DFT results

| Crystal | Space group | Method | Result | experimental value |
|---|---|---|---|---|
| BaGeN2 | I-42d, No. 122 | DFT-r2SCAN | density-of-states mass of the electrons 3.18 mₑ; electron mass in the lightest direction 0.79 mₑ; electron mass in the heaviest direction 1.21 mₑ; electrons' distance to the next band at their edge 0.29 eV; density-of-states mass of the holes 2.97 mₑ; hole mass in the lightest direction 1.30 mₑ | - |
| FeOCl-type zirconium nitride iodide | - | DFT-r2SCAN | density-of-states mass of the electrons 1.25 mₑ; electron mass in the lightest direction in r2SCAN 0.31 mₑ; electrons' distance to the next band at their edge 1.80 eV; density-of-states mass of the holes 0.70 mₑ; hole mass in the lightest direction 0.19 mₑ; hole mass in the heaviest direction 1.76 mₑ | - |
| BeSiN2 | Pmc21 | DFT-r2SCAN | density-of-states mass of the electrons 0.77 mₑ; electron mass in the lightest direction 0.35 mₑ; electron mass in the heaviest direction 0.60 mₑ; electrons' distance to the next band at their edge 2.85 eV; density-of-states mass of the holes 3.08 mₑ; hole mass in the lightest direction 0.88 mₑ | - |
| NaNbS2 | P63/mmc, No. 194 | r²SCAN+rVV10 | density-of-states mass of the electrons 2.09 mₑ; electron mass in the lightest direction 0.45 mₑ; electron mass in the heaviest direction 0.78 mₑ; electrons' distance to the next band at their edge 0.77 eV; density-of-states mass of the holes 0.66 mₑ; hole mass in the lightest direction 0.51 mₑ | - |
| Li3AuS2 | Ibam, No. 72 | r²SCAN+D4 | density-of-states mass of the electrons 0.62 mₑ; electrons' least distance to the next band, among the states near their edge 0.59 eV; electron mass in the lightest direction 0.38 mₑ; electron mass in the heaviest direction 0.48 mₑ; electrons' distance to the next band at their edge 0.75 eV; density-of-states mass of the holes 0.72 mₑ | - |
| FeMo2S4 | C2/c | DFT-r2SCAN | density-of-states mass of the electrons 3.96 mₑ; electron mass in the lightest direction 2.34 mₑ; electron mass in the heaviest direction 4.85 mₑ; electrons' distance to the next band at their edge 0.40 eV; density-of-states mass of the holes 1.61 mₑ; hole mass in the lightest direction 0.85 mₑ | - |
| ThAsBr | Pmmn, No. 59 | r²SCAN+rVV10 | density-of-states mass of the electrons 4.46 mₑ; electron mass in the lightest direction 0.59 mₑ; electron mass in the heaviest direction 9.30 mₑ; electrons' distance to the next band at their edge 0.50 eV; density-of-states mass of the holes 1.30 mₑ; hole mass in the lightest direction 0.17 mₑ | - |
| MgCN2 (magnesium carbodiimide) | R-3m, No. 166 | DFT-r2SCAN | density-of-states mass of the electrons 2.24 mₑ; electron mass in the lightest direction 0.77 mₑ; electron mass in the heaviest direction 1.08 mₑ; electrons' distance to the next band at their edge 3.37 eV; density-of-states mass of the holes 3.24 mₑ; hole mass in the lightest direction 1.42 mₑ | - |
| CdAs2 (cadmium diarsenide) | I4122, No. 98 | r²SCAN+D4 | density-of-states mass of the electrons 0.30 mₑ; electrons' least distance to the next band, among the states near their edge 1.90 eV; electron mass in the lightest direction 0.11 mₑ; electron mass in the heaviest direction 0.45 mₑ; electrons' distance to the next band at their edge 2.66 eV; density-of-states mass of the holes 0.54 mₑ | electron mass 0.2 m_e |
| LiAsTe2 | R-3m, No. 166 | DFT-r2SCAN | density-of-states mass of the electrons 0.93 mₑ; electron mass in the lightest direction 0.17 mₑ; electron mass in the heaviest direction 0.46 mₑ; electrons' distance to the next band at their edge 1.01 eV; density-of-states mass of the holes 1.86 mₑ; hole mass in the lightest direction 0.27 mₑ | - |
| kyanite-type Al2GeO5 | P-1 | DFT-r2SCAN | density-of-states mass of the electrons 0.43 mₑ; electron mass in the lightest direction 0.43 mₑ; electron mass in the heaviest direction 0.44 mₑ; electrons' distance to the next band at their edge 1.91 eV; density-of-states mass of the holes 4.87 mₑ; hole mass in the lightest direction 1.57 mₑ | - |
| InTeBr | P21/c, No. 14 | r²SCAN+rVV10 | density-of-states mass of the electrons 1.36 mₑ; electron mass in the lightest direction 0.45 mₑ; electron mass in the heaviest direction 2.18 mₑ; electrons' distance to the next band at their edge 0.07 eV; density-of-states mass of the holes 1.02 mₑ; hole mass in the lightest direction 0.36 mₑ | - |
| rock-salt magnesium telluride | - | DFT-r2SCAN | density-of-states mass of the electrons 0.529 mₑ; electron mass in the lightest direction 0.241 mₑ; electron mass in the heaviest direction 0.241 mₑ; electrons' distance to the next band at their edge 2.55 eV; density-of-states mass of the holes 4.15 mₑ; hole mass in the lightest direction 0.585 mₑ | - |
| AuI | I41/amd | r²SCAN+rVV10 | density-of-states mass of the electrons 0.23 mₑ; electron mass in the lightest direction 0.19 mₑ; electron mass in the heaviest direction 0.26 mₑ; electrons' distance to the next band at their edge 0.71 eV; density-of-states mass of the holes 1.23 mₑ; hole mass in the lightest direction 0.77 mₑ | - |
| InSnSeCl | P4/nmm, No. 129 | DFT-r2SCAN | density-of-states mass of the electrons 0.95 mₑ; electron mass in the lightest direction 0.18 mₑ; electron mass in the heaviest direction 1.57 mₑ; electrons' distance to the next band at their edge 0.11 eV; density-of-states mass of the holes 0.45 mₑ; hole mass in the lightest direction 0.11 mₑ | - |
| KSn2I5 | I4/mcm, No. 140 | r²SCAN+rVV10 | density-of-states mass of the electrons 0.85 mₑ; electron mass in the lightest direction 0.21 mₑ; electrons' distance to the next band at their edge 0.64 eV; density-of-states mass of the holes 4.80 mₑ; hole mass in the lightest direction 1.42 mₑ; hole mass in the heaviest direction 2.50 mₑ | - |
| Li2BaSnS4 | I-42m | DFT-r2SCAN | density-of-states mass of the electrons 0.61 mₑ; electron mass in the lightest direction 0.57 mₑ; electron mass in the heaviest direction 0.67 mₑ; electrons' distance to the next band at their edge 1.69 eV; density-of-states mass of the holes 1.08 mₑ; hole mass in the lightest direction 0.92 mₑ | - |
| ThGeO4 (thorium orthogermanate) | I41/a, No. 88 | DFT-r2SCAN | density-of-states mass of the electrons 0.71 mₑ; electron mass in the lightest direction 0.69 mₑ; electron mass in the heaviest direction 0.79 mₑ; electrons' distance to the next band at their edge 0.90 eV; density-of-states mass of the holes 9.23 mₑ; hole mass in the lightest direction 2.75 mₑ | - |
| ScTeCl | C2/m, No. 12 | r²SCAN+rVV10 | density-of-states mass of the electrons 4.19 mₑ; electron mass in the lightest direction 0.79 mₑ; electron mass in the heaviest direction 10.27 mₑ; electrons' distance to the next band at their edge 0.12 eV; density-of-states mass of the holes 2.06 mₑ; hole mass in the lightest direction 0.26 mₑ | - |
| KCu2NbS4 | Ama2, No. 40 | r²SCAN+rVV10 | density-of-states mass of the electrons 5.21 mₑ; electron mass in the lightest direction 1.47 mₑ; electron mass in the heaviest direction 27.28 mₑ; electrons' distance to the next band at their edge 0.34 eV; density-of-states mass of the holes 2.10 mₑ; hole mass in the lightest direction 0.68 mₑ | - |
| PbCdI4 | P2/m, No. 10 | DFT-r2SCAN | density-of-states mass of the electrons 0.88 mₑ; electron mass in the lightest direction 0.48 mₑ; electron mass in the heaviest direction 0.73 mₑ; electrons' distance to the next band at their edge 1.12 eV; density-of-states mass of the holes 2.18 mₑ; hole mass in the lightest direction 0.87 mₑ | - |
| LiPbSeBr | P4/nmm, No. 129 | DFT-r2SCAN | density-of-states mass of the electrons 1.46 mₑ; electron mass in the lightest direction 0.16 mₑ; electron mass in the heaviest direction 14.4 mₑ; electrons' distance to the next band at their edge 0.25 eV; density-of-states mass of the holes 1.57 mₑ; hole mass in the lightest direction 0.15 mₑ | - |
| KCuZnHfSe4 | Ama2 | r²SCAN+rVV10 | density-of-states mass of the electrons 0.69 mₑ; electron mass in the lightest direction 0.57 mₑ; electron mass in the heaviest direction 1.55 mₑ; electrons' distance to the next band at their edge 0.18 eV; density-of-states mass of the holes 1.34 mₑ; hole mass in the lightest direction 0.40 mₑ | - |
| SiPCl | P-3m1 | r²SCAN+rVV10 | density-of-states mass of the electrons 2.38 mₑ; electron mass in the lightest direction 0.23 mₑ; electron mass in the heaviest direction 5.57 mₑ; electrons' distance to the next band at their edge 0.16 eV; density-of-states mass of the holes 2.40 mₑ; hole mass in the lightest direction 0.66 mₑ | - |